Sc3AlN4 (space group I4/mmm), -1% biaxial strain in the (001) plane
functional: LAK
theoretical minimum vertical band gap: 0.984 eV